First-principles data

| Compound | Space group | Case | Functional | Result |
|---|---|---|---|---|
| Dy₅InAl₂ | No. 140 | - | DFT-r2SCAN | energy of formation -0.43 eV per atom |
| (311̄) ScBO₃ surface | No. 15 | - | DFT-r2SCAN | surface energy 0.91 J/m² |
| AgPbBiTe₃ | No. 44 | - | r2SCAN+rVV10 | energy of formation -0.25 eV per atom |
| TiGeO₄ | No. 65 | - | DFT-HSE06 | calculated band gap 2.90 eV |
| Sr₂H₂Te | No. 139 | - | DFT-HSE06 | net moment 0.00 μB per atom |
| Na3MoO4 | Pmn21 | - | r2SCAN+U+rVV10 | volume 14.0 Å³ per atom |
| Sc₅Pd₄Si₆ | No. 71 | - | DFT-r2SCAN | bulk modulus 132 GPa |
| Sc₂AsSe | No. 194 | - | DFT-r2SCAN | elongation of the equilibrium shape 1.26; flatness of the equilibrium shape 1; share of the equilibrium shape on its main form of face 51 %; mean surface energy of the equilibrium shape 1.004 J/m²; formation energy of a 5 nm particle -1.602 eV per atom; sphericity of the equilibrium shape 0.94 |
| B₂Te₃ | No. 44 | NSP calculation | r2SCAN+rVV10 | energy of formation 0.30 eV per atom |
| (110) ordered In₀.₅Ga₀.₅N surface | No. 26 | - | DFT-r2SCAN | ionization potential 5.38 eV |
| Cu₂MgSnTe₄ | No. 121 | - | derived from HSE06, and from the study of doping limits (r2SCAN+rVV10, against HSE06's band edges) | span between the two doping limits 0.45 eV |
| K₂Sn₂S₃ | No. 199 | - | r2SCAN+rVV10 | volume 31.2 Å³ per atom |